Computed values

With r²SCAN, we obtain for Cu2GdO4 (space group I41/a, tetragonal) an electron effective mass m* of 1.10 m0.